DFT results

Within DFT (r2SCAN), the Be_Ga-Sn_Ga associate in β-gallium sesquioxide (C2/m) (ground-state structure at each charge state q) (remark: the supercell may bias an open shell's anisotropy; not checked against measurements) is found to have a sensitivity of the defect formation energy to biaxial tensile strain in the (001) plane, charge state +1, electron chemical potential at the VBM of 28 meV/% and a rate of change of formation energy with axial tensile strain, stress applied along [100] only, charge +1, electron chemical potential at the valence band maximum of 11 meV/%.
Within HSE06 on r²SCAN+rVV10 geometries, Li-Zr co-doped wurtzite GaN with 12.5% Li and 25% Zr on the cation sites (zero stress, single Ga₃₀Zr₁₂Li₆N₄₈ SQS, lowest-energy unconstrained switching path found, 48 f.u. reversed) (remark: not checked against measurements) is found to have a switching barrier Eb of 59.0 meV per formula unit.
gaseous W(CO)4(NCMe) (name: (acetonitrile)tetracarbonyltungsten) was studied in ωB97M-V//ωB97X-D3(BJ), where its contribution of tungsten 5d atomic orbitals to the molecular orbital that loses an electron on vertical ionization equals 51 % and its contribution of carbon 2p atomic orbitals to the molecular orbital that loses an electron on vertical ionization equals 19 %.
Within DFT (r2SCAN), an In atom (bonded to 5 O; 3.62 Å from the defect) at an O vacancy holding one H (charge +1; as H on metal; the missing O was bonded to 3 Ga; nearest metals Ga at 1.8 Å, Ga at 2.0 Å, Ga at 2.5 Å, Ga at 3.4 Å and In at 3.6 Å) in In-Ga-Zn oxide (amorphous, 1:4:1 metal atomic ratio) (remark: such values missed their lab check, which had only other elements; a learned potential made the glass) is found to have a C_Q (e²qQ/h) of ¹¹⁵In of 267 MHz and an electric field gradient asymmetry parameter of 0.53.
Within TASK, interstitial O near the SiO₂ interfaces with the +c and −c polar faces of 4H-SiC (interface model 3) (0.7 Å into the amorphous SiO2 from interface 1, the Si face, (0001), of 4H-SiC against SiO2, bonded to 1 C + 1 Si at charge +2, bonded to 2 Si at charge -2) (remark: one site in one model; the same calculation in HSE06 missed its lab check) is found to have a +2/0 CTL referenced to the 4H-SiC VBM of 0.04 eV.
A Zn atom (neighbours O at 1.88, 1.98 and 2.27 Å; nearest metal Zn at 2.66 Å; 2.97 Å from the defect) with the most spin in its sphere at an O vacancy holding one H (charge 0; as H on metal; the missing O was bonded to 1 Ga and 3 Zn; nearest metals Zn at 1.9 Å, Zn at 2.1 Å, Ga at 2.1 Å, Zn at 3.0 Å and Ga at 3.3 Å) in amorphous Ga-Zn mixed oxide with a molar Ga-to-Zn ratio of 1:1 was studied in LAK on r²SCAN geometries (remark: not checked against measurements; a learned potential made the glass; the structure isn't a minimum in HSE06; it may ionize in a larger cell; the isotropic part lacks core polarization; this form is never the stable one in HSE06), where its ⁶⁷Zn isotropic hf coupling equals 619 MHz, its zinc-67 principal hyperfine parameter A of smallest magnitude equals 609 MHz, its intermediate-magnitude ⁶⁷Zn A-tensor principal component equals 610 MHz and its largest-magnitude ⁶⁷Zn A-tensor principal component equals 636 MHz.
The band of the wag of NH2 bonded to two Mo (mixed with the twist of NH2 bonded to two Mo; the lower in wavenumber of 2 such; one mode per cell) at the reacting site after the step N2H4 → NH2* + NH2* (N2H4 dissociates at its N-N bond) on uncovered (110) face of molybdenum (cell area 1.1 nm²) was studied in r²SCAN+rVV10 (remark: not checked against measurements; the product may have lower forms), where its infrared intensity per cell for polarization perpendicular to the surface equals 0.0 km/mol.
Within r²SCAN+rVV10, a surface O atom (bonded to Zr, and to Zr of the adsorbate; accepting an H bond from O; 0.3 Å above the adsorbate-free surface's top heavy atom) beside the adsorbed product of the step O-Zr(C5H5)(NMe2)2* → O-Zr(C5H5)(NMeCH2)* + HNMe2 (earlier: ZrCp(NMe2)3 binds at O-H and loses NMe2 as HNMe2) on hydroxylated (1̄11) face of monoclinic-phase ZrO₂ bearing 4.5 bridging OH groups per square nanometer (surface concentration Γ = 0.75 nm⁻²) (remark: the product may have lower forms) is found to have an O–Zr bond length of 2.00 angstrom, a distance from surface O to the bonded Zr atom of the adsorbate of 1.98 angstrom and a H···A contact length of the accepted hydrogen bond (D = O) of 1.95 angstrom.
Ir(MeCp)(cod) adsorbed on Ir(211) precovered with 7.7 NH per nm² (1.82 nm² cell, cod: 1,5-cyclooctadiene) was studied in r²SCAN+rVV10//rev-vdW-DF2 (remark: the same calculation in rev-vdW-DF2 missed its lab check on clean surfaces; an adsorbate's ring lies on the surface, and has nearly left its metal; it binds differently on the clean surface), where its ΔE_ads relative to the clean surface (positive = weaker adsorption) equals 3.80 eV.
Within B3LYP-D4/C-PCM, the reaction of aqueous HF₂⁻ with Si(SiH₃)₃-Br (a cluster model of Si after halogen etching) that breaks the Si-Br bond (extra explicit waters: 6, etchant: 1 M, mechanism: associative) (remark: this method missed its lab check) is found to have a Gibbs free energy increase at 25 °C between the two points that define the ωB97M-V barrier of 34.9 kJ/mol.
The band of the antisymmetric deformation of CH3 bonded to C (6 modes per cell) at the reacting site after the step O-H* + Hf(OEt)4 → O-Hf(OEt)3* + EtOH on alpha-cristobalite SiO₂ (101) surface carrying 4.9 × 10¹⁴ single silanols/cm² (cell area 1.6 nm²) was studied in rev-vdW-DF2 (remark: such values missed their lab check in r2SCAN+rVV10; the product may have lower forms), where its mean harmonic wavenumber weighted by IR intensity equals 1430 cm^-1.
A Zn atom (with a share of the trapped electrons; neighbours O at 1.97, 2.00 and 2.05 Å; nearest metal In at 2.55 Å; 1.98 Å from the defect) at an O vacancy with one H 4.0 Å away (charge -1; as H on metal; the missing O was bonded to 4 Zn; the metals nearest to the vacant site are In at 1.9 Å, Zn at 2.0 Å, Zn at 2.0 Å, Zn at 2.0 Å and In at 3.2 Å) in amorphous In-Zn mixed oxide with a molar In-to-Zn ratio of 1:5 was studied in DFT (r2SCAN) (remark: such values missed their lab check; a learned potential made the glass; it may ionize in a larger cell; metals trap two of the electrons, and in HSE06 such forms are almost never as stable as charge +1), where its C_Q (e²qQ/h) of ⁶⁷Zn equals 19.7 MHz and its electric field gradient asymmetry parameter equals 0.32.